At the r²SCAN level, Ti2V2C3 in C2/c shows a r2SCAN electron-phonon resistivity at 300 K in the lowest-resistivity direction of 32.95 μΩ·cm, a resistivity ratio of the least conductive to the most conductive direction at the r2SCAN level of 1.22, a r2SCAN electron-phonon resistivity at 77 K in the Ziman approximation of 2.03 μΩ·cm, a temperature coefficient of the phonon-limited resistivity at 300 K in r2SCAN of 0.487 % per K, an electron mean free time in the Drude model at 300 K of 17.7 fs and a plasma energy ħω_p (r2SCAN) of 2.74 eV.
At the r2SCAN+rVV10 level, AgAlTeS(11-1) in Cc shows an E_surf of 0.54 J/m².
According to DD-r2SCANH with spin-orbit coupling, Tl3VSe4 in I-43m has a difference between the lowest direct and fundamental band gaps (E_dir − Eg) in DD-r2SCANH of 0.00 eV.
According to r²SCAN, Sc3MgIr2(001) in P4/mmm has an E_surf of 1.02 J/m².
According to r²SCAN, Nd3CuO in Cmcm has an average interband ε2 from 800 to 2500 nm of 32.0, a spectrally averaged (700–1350 nm) volume-normalised absorption of a small nanosphere in water of 5.9 μm² per μm³ and a spectrally averaged (400–700 nm) volume-normalised absorption of a small nanosphere in water of 26.2 μm² per μm³.
According to the Boltzmann equation for a metal (on r2SCAN's electron-phonon coupling, with PBEsol's spin-orbit correction), Y2W2C3 in C2/m has an electron mean free path λ at 300 K (r2SCAN, with any SOC correction) of 13.8 nm, a resistivity due to electron-phonon scattering at 300 K of 23.81 μΩ·cm, an electrical resistivity of a square nanowire 8 nm wide at 300 K (r2SCAN, with any SOC correction) of 50.0 μΩ·cm, an electron Drude lifetime τD at T = 300 K from r2SCAN, with spin–orbit correction if any of 26.2 fs, a maximum-to-minimum directional resistivity ratio from r2SCAN with any spin-orbit coupling correction of 1.99 and a phonon-limited resistivity at 300 K along the most conductive direction (r2SCAN, with any spin-orbit correction) of 18.79 μΩ·cm.
At the r²SCAN level, CuNpS2(011) in P2_1/c shows an E_surf of 0.61 J/m².
According to r²SCAN, Bi2CoO6 in P321 (remark: the magnetic order is undecided) has a net spin moment of 0.02 μB/atom.